## NaCrF4 [P-421m]
DFT-r2SCAN results
formation energy per atom: -3.10 eV per atom